At the RPBE on r²SCAN+rVV10 geometries level, one Ru atom on free-standing pristine monolayer 1H-WSe2, at 6% biaxial tension (remark: not checked against measurements; a trap on the path costs more to leave) shows an activation energy for penetration of the sheet from the site where it lands of 0.12 eV. At the HSE06+rVV10 on r²SCAN+rVV10 geometries level, isolated Mo atom on free-standing monolayer 1H-MoS₂ stretched biaxially by 2%, with two closest-spaced S vacancies on opposite faces (remark: not checked against measurements; leaving the opening costs more) shows an activation energy for penetration of the sheet from the site where it lands of 1.80 eV.